compound; space group; case; method; ionization energy [eV]
Ba4SnF10; I4/m; (101) surface, 10.3 Å film; HSE06 hybrid DFT; 5.7
BaCl₂O₆; Fdd2; (010) face, 6.7 Å film; DFT (PBEsol); 7.3
Li2TlAsS4; I-42m; (100) surface, 6.6 Å film; rev-vdW-DF2; 6.0
Ba2PdPH; P21/m; (010) surface, 4.4 Å film; DFT (PBEsol); 2.8
Ga4Al2AsSb5; C2; (100) surface, 12.8 Å film; r2SCAN meta-GGA; 4.9
CrCu₂S₄; P-42m; 2D sheet, 1 layer; mTASK; 5.5
CaLa₂O₆Zr; P2₁/c; (010) face, 6.0 Å film; r2SCAN meta-GGA; 5.3
CsKZn2As2; P-3m1; (11-20) surface, 4.2 Å film; DFT (PBEsol); 3.1
GeSiO4; Cmmm; (010) surface, 15.3 Å film; DFT (PBEsol); 7.7
BeMgTe₄Zn₂; P3m1; (11-20) face, 10.6 Å film; DFT (PBEsol); 5.3
As₃Cd₂KMg₂; R-3m; (11-20) face, 11.0 Å film; DFT (PBEsol); 4.4
GeO₂; Cc; (010) face, 4.5 Å film; HSE06 hybrid DFT; 9.6